compound  space group  lab value  functional  result
ScTiRh2SbTe  P-4m2  -  r2SCAN  crystallographic density Dx 7.67 g cm⁻³; signed distance to the hull of all other phases (positive above) 17 meV per atom; cohesive energy (E_coh) 5.12 eV per atom
BaNb2WO6  P-62m, No. 189  -  r2SCAN  crystallographic density Dx 6.79 g cm⁻³; signed distance to the hull of all other phases (positive above) 89 meV per atom; cohesive energy (E_coh) 6.70 eV per atom
HfPd6Sn  P4/mmm  -  r2SCAN  crystallographic density Dx 12.22 g cm⁻³; signed distance to the hull of all other phases (positive above) -1 meV per atom; cohesive energy (E_coh) 4.98 eV per atom; DOS(EF) 0.19 per eV per atom
Nb2Mn4Si5  Ibam, No. 72  -  SCAN  crystallographic density Dx 6.28 g cm⁻³; DOS(EF) 0.45 per eV per atom
ScMg7  P-43m, No. 215  -  r2SCAN  crystallographic density Dx 1.96 g cm⁻³; signed distance to the hull of all other phases (positive above) 16 meV per atom; cohesive energy (E_coh) 2.00 eV per atom; DOS(EF) 0.64 per eV per atom
InGa2O4F  R3m, No. 160  -  r²SCAN+rVV10  crystallographic density Dx 5.75 g cm⁻³; cohesive energy (E_coh) 4.59 eV per atom
Li15CuAl16O32  R-3m, No. 166  -  HSE06  crystallographic density Dx 3.57 g cm⁻³; signed distance to the hull of all other phases (positive above) 22 meV per atom
Sn3V4O16  P-1, No. 2  -  r2SCAN  crystallographic density Dx 4.32 g cm⁻³; signed distance to the hull of all other phases (positive above) 54 meV per atom; cohesive energy (E_coh) 5.37 eV per atom
Sc2TeSe2  Immm, No. 71  -  r²SCAN+rVV10  crystallographic density Dx 4.70 g cm⁻³; signed distance to the hull of all other phases (positive above) 33 meV per atom; cohesive energy (E_coh) 5.03 eV per atom
Ba2Pb4(OH)2S5  R-3m, No. 166  -  vdW-DF3-opt2  crystallographic density Dx 6.17 g cm⁻³; signed distance to the hull of all other phases (positive above) 27 meV per atom
CsC5  Cmmm, No. 65  -  r²SCAN+rVV10  crystallographic density Dx 4.05 g cm⁻³; signed distance to the hull of all other phases (positive above) 42 meV per atom; cohesive energy (E_coh) 6.60 eV per atom; DOS(EF) 0.21 per eV per atom
CaTi7N8  Fm-3m, No. 225  -  r2SCAN  crystallographic density Dx 5.10 g cm⁻³; signed distance to the hull of all other phases (positive above) 61 meV per atom; cohesive energy (E_coh) 6.38 eV per atom; DOS(EF) 0.41 per eV per atom
InZr3N2  P63/mmc  -  r2SCAN  crystallographic density Dx 7.39 g cm⁻³; signed distance to the hull of all other phases (positive above) 26 meV per atom; cohesive energy (E_coh) 6.28 eV per atom; DOS(EF) 0.48 per eV per atom
SrNi4O8  R-3m, No. 166  -  r²SCAN+U  crystallographic density Dx 4.50 g cm⁻³; signed distance to the hull of all other phases (positive above) 38 meV per atom
AgBe2AlTe4  I-4  -  r²SCAN+rVV10  crystallographic density Dx 5.30 g cm⁻³; signed distance to the hull of all other phases (positive above) 30 meV per atom; cohesive energy (E_coh) 3.49 eV per atom
Cu31AuO48  R3  -  r²SCAN+U  crystallographic density Dx 6.39 g cm⁻³; signed distance to the hull of all other phases (positive above) 175 meV per atom
Fe10Si3Te3  P21/m  -  r2SCAN  crystallographic density Dx 6.30 g cm⁻³; signed distance to the hull of all other phases (positive above) 209 meV per atom; cohesive energy (E_coh) 4.20 eV per atom; DOS(EF) 0.45 per eV per atom
TiVMoN3  P-6  -  r2SCAN  crystallographic density Dx 6.59 g cm⁻³; signed distance to the hull of all other phases (positive above) 71 meV per atom; cohesive energy (E_coh) 6.11 eV per atom; DOS(EF) 0.20 per eV per atom
Tl2WO4  C2/m, No. 12  Tl2WO4 (hexagonal): density = 7.854 g/cm³  r²SCAN+rVV10  crystallographic density Dx 8.23 g cm⁻³; signed distance to the hull of all other phases (positive above) 9 meV per atom; cohesive energy (E_coh) 5.23 eV per atom
BaTa2O6  Pbam, No. 55  BaTa2O6 (hexagonal, P6/mmm): density = 7.65 g/cm³ (experimental density)  r2SCAN  crystallographic density Dx 7.93 g cm⁻³; signed distance to the hull of all other phases (positive above) -47 meV per atom; cohesive energy (E_coh) 7.17 eV per atom
BaSiP2  I4/mcm, No. 140  -  r²SCAN+rVV10  crystallographic density Dx 4.06 g cm⁻³; cohesive energy (E_coh) 4.31 eV per atom
Mg2HfTi2CN4  R3m, No. 160  -  LDA  crystallographic density Dx 6.49 g cm⁻³; signed distance to the hull of all other phases (positive above) 88 meV per atom; DOS(EF) 0.08 per eV per atom
ZnInSnN3  Cc, No. 9  -  r²SCAN+rVV10  crystallographic density Dx 6.72 g cm⁻³; signed distance to the hull of all other phases (positive above) 13 meV per atom; cohesive energy (E_coh) 3.84 eV per atom
Cu5Al25TeS39  P1, No. 1  -  r²SCAN+rVV10  crystallographic density Dx 2.76 g cm⁻³; signed distance to the hull of all other phases (positive above) 45 meV per atom; cohesive energy (E_coh) 4.51 eV per atom